Th5Sn3 (space group P63/mcm) | r2SCAN+rVV10 | density: 10.19 g/cm³ | energy above competing phases: 14 meV/atom | cohesive energy: 5.84 eV/atom | states at Fermi level: 0.53 per eV per atom
KGdTe2 (space group R-3m) | r2SCAN+rVV10 | shear modulus: 20 GPa | Young's modulus: 49 GPa
Zr5N2(20-1) slab (space group C2/c) | RPBE (remark: on the Zr side of (20−1), next to Zr) | barrier to splitting adsorbed H2O in RPBE: 0.28 eV | transition-state energy for splitting H2O in RPBE: -0.428 eV | energy of H2O's fragments side by side in RPBE: -3.35 eV
Ti2PtN (space group Cmcm), dilute O solute | DFT-r2SCAN | heat of solution of O on N's site: -4.43 eV | heat of solution of O on N's site at saturation: 0.23 eV | change of volume by one atom of O on N's site: 0.0 Å³